According to r2SCAN, half-Heusler TaRuSb has an energy separation between the two highest valence bands of 0.00 eV.

According to r2SCAN+rVV10, Y6Te2S (C2/m, #12) has an ε2^inter(3 eV) of 7.2 and an ε2^inter(5 eV) of 7.3.

According to r2SCAN, ZrMnPt6 (P4/mmm, #123) has a product of resistivity and electron mean free path along the least favourable axis of 14.7 ×10⁻¹⁶ Ω m² and a spin polarization P of the electric current of 5 %.

According to r2SCAN, VCo3Pt12 (P4/mmm, #123) has a magnetisation μ0M of 0.53 T and a spin polarization ratio at the Fermi level of 7 %.

According to r2SCAN, LaNiAsN (P4/nmm, #129) has a shortest As–N bond length of 1.91 Å, a shortest Ni–As bond length of 2.31 Å and a shortest La–N bond length of 2.41 Å.

According to r2SCAN+rVV10, Rb3Bi2ZrTe6 (C2/m) has an energy above the hull (EAH) of 45 meV atom⁻¹, an E_coh of 3.24 eV/atom and a density ρ of 5.73 g cm⁻³.

According to r2SCAN, CaLa5Ir4 (C2/m) has a bulk elastic modulus of 72 GPa.

According to r2SCAN+U, CsTiW2O8 (C2/m, #12) has a spacing between the uppermost valence band and the next one of like spin of 2.84 eV.

At the r2SCAN+U shifted to the HSE06 gap level, VOF2 (P1, #1) shows a theoretical onset–gap separation (E_onset − E_gap) of 0.03 eV, an absorption threshold for vertical transitions at α = 10 μm⁻¹ of 2.87 eV, a linear absorption coefficient (direct transitions, 589 nm) of 0.00 per μm and a limiting efficiency of a 0.5-micrometre-thick solar cell based on the direct absorption spectrum of 7.8 %.

According to r2SCAN+U+rVV10, Cs2KCrBr6 (Fm-3m) has a spacing between the uppermost valence band and the next one of like spin of 0.00 eV.

According to r2SCAN, BaPd2SnSb (P4/nmm) has a R(450 nm) of 39 %, a R(550 nm) of 46 %, a R(633 nm) of 58 % and a R(650 nm) of 58 %.

According to r2SCAN, W4Cr (I4/m, #87) has a Drude plasma frequency of 6.31 eV, a √⟨v_F²⟩ of 7.12 ×10⁵ m/s, a product of resistivity and mean free path of 9.34 ×10⁻¹⁶ Ω m², an ωp,min of 6.25 eV, a maximum plasma frequency of 6.43 eV and a resistivity scaling figure of merit ρλ for the best axis of 9.04 ×10⁻¹⁶ Ω m².

At the r2SCAN level, ScZrS3 (P21/m, #11) shows a density of states at the Fermi energy of 0.58 per eV per atom.

According to r2SCAN, Tl2HgSiF6 (C2/m, #12) has an electron m* (∥ a) of 0.53 m_0, a me*[010] of 0.59 m_0 and an electron effective mass perpendicular to the ab plane of 0.82 m_0.

According to r2SCAN, the 119Sn Mössbauer parameters of SnVF4 (C2/c, #15) has a Sn IS vs. CaSnO3 or SnO2 of 4.30 mm/s, a Sn quadrupole splitting of -0.57 mm/s, an EFG Vzz (Sn) of 6.68 ×10²¹ V/m² and a ηQ(Sn) of 0.48.

At the r2SCAN+rVV10 level, VOF3 (Cm) shows a hole density-of-states effective mass of 21 m_0, an effective density of states in the valence band at room temperature of 2.4e+21 cm⁻³ and an energy separation between the two highest valence bands of 0.13 eV.

According to r2SCAN, LaAlH6 (R-3m, #166) has a stiffness coefficient c11 of 136 GPa, a stiffness coefficient c12 of 25.3 GPa, a stiffness coefficient c13 of 18.4 GPa, a stiffness coefficient c33 of 243 GPa, a stiffness coefficient c44 of 27.9 GPa and a stiffness coefficient c14 of 1.0 GPa.

According to r2SCAN+rVV10, Cs3PuBr7 (Cm) has a mean atomic volume of 41.0 Å^3/atom.

At the r2SCAN+rVV10 shifted to the HSE06 gap level, SrMgCdBr6 (P-31c, #163) shows an ordinary refractive index at 589 nm of 1.89 and a real part of the refractive index for E ∥ c at 589 nm of 1.88.

According to r2SCAN, EuPdCd (Pnma, #62) has a real part of the dielectric constant at a wavelength of 633 nm of -5.2 and an optical dielectric constant (imaginary part, 633 nm) of 14.

At the HSE06 level, AuGeSe3 (C2/m, #12) shows a theoretical fundamental gap including spin–orbit effects of 0.00 eV.

At the r2SCAN+U level, SrFeF4 (C2/c) shows an average QTAIM atomic volume of Sr of 16.1 Å3, an average QTAIM atomic volume of Fe of 10.5 Å3 and an average QTAIM atomic volume of F of 14.9 Å3.

At the r2SCAN level, Mg2SbH (P21/m, #11) shows a hole effective mass along b of 0.15 m_0, a mh at 5° to [001] of 0.70 m_0 and a hole effective mass mh* at 5° from the (100) normal of 11 m_0.

At the HSE06 level, KVO2F2 (P21/m, #11) shows a theoretical Eg of 3.54 eV.

According to r2SCAN, FeIr2 (P-3m1, #164) has a per-atom electron population of the occupied Fe(3d) states of 6.6, a mean energy of the filled iron 3d states measured from the Fermi level of -3.20 eV, a per-atom electron population of the occupied Ir(5d) states of 7.9 and a mean energy of the filled iridium 5d states measured from the Fermi level of -3.62 eV.

According to r2SCAN, Ti2AuZn (Pmmm) has a D(EF) with spin-orbit interaction of 0.64 per eV per atom.

According to r2SCAN, Mg2Rh4Ga3 (C2/m, #12) has a mean atoms-in-molecules (AIM) charge on Mg of 1.60 e, a mean atoms-in-molecules (AIM) charge on Rh of -1.06 e and a mean atoms-in-molecules (AIM) charge on Ga of 0.34 e.

According to r2SCAN, Sc5Mg2RhPt2 (P4/mbm, #127) has an average QTAIM atomic volume of Sc of 13.2 Å3, an average QTAIM atomic volume of Mg of 15.8 Å3, an average QTAIM atomic volume of Rh of 33.9 Å3 and an average QTAIM atomic volume of Pt of 37.5 Å3.

At the r2SCAN level, Sr3H5Br (Cmcm) shows a mean atoms-in-molecules (AIM) charge on Sr of 1.51 e, a mean atoms-in-molecules (AIM) charge on H of -0.74 e and a mean atoms-in-molecules (AIM) charge on Br of -0.83 e.

At the r2SCAN level, MgMo2O7 (P21, #4) shows a density ρ of 3.43 g cm⁻³.

According to r2SCAN, Sc2ZrRu3 (P4/mmm) has an ε2^inter(0.5 eV) of 29, an ε2^inter(0.75 eV) of 17, an ε2^inter(1 eV) of 5.4, an ε2^inter(1.25 eV) of 4.3, an ε2^inter(1.5 eV) of 11 and an ε2^inter(2 eV) of 17.

According to r2SCAN, Mg4Pd5Sb4 (R3m, #160) has a wavelength at the reflectance minimum of 580 nm and a reflectance at the local minimum of the reflection spectrum of 14 %.